DFT results

With hybrid DFT (HSE06), we obtain for Li10SiP2Se12 [P4_2mc] (+0.5% [100] uniaxial strain) a calculated energy band gap of 2.45 eV.
With TASK, we obtain for PtN2O2 [R-3m] a median energy of optical transitions of 5.652 eV.
Calculations on AgNi2VS4 [P-42m] (ε_biax = -1% in the (001) plane) with MACE-MPA-0 (machine-learned potential) yield a strain energy per atom of 0.922 meV/atom and an average in-plane stress (tensile positive) of -0.709 GPa.
Calculations on C8H6Se2 [P2_1/c] (at the lattice parameters of C8H6S2) with r²SCAN+D3(BJ) (remark: doubtful) yield an electron effective mass of 1.91 m₀.
With DFT (PBEsol), we obtain for Ca2Cu2Zn [Immm] a near-Fermi-level density of states (DOS, window half-width ≈ 0.2 eV) of 0.635 states/eV per atom, a Hill shear modulus of 19.29 GPa, a polycrystalline Young's modulus (Hill) of 51.53 GPa, a Poisson's ratio (Voigt–Reuss–Hill average) of 0.336, an aggregate compressional wave velocity VP of 4.157 km s⁻¹ and an isotropic aggregate VS of 2.067 km s⁻¹.
With r²SCAN+D4, we obtain for Fr2AsOF5 [I4mm] an electron effective mass of 0.66 m₀.
Calculations on BaPbUCoO6 [P4/nmm] with hybrid DFT (HSE06) yield a largest on-site spin moment of 2.611 μB.
With MS1, we obtain for C2H4N2S2 [P2_1/c] a calculated minimum direct band gap of 2.674 eV.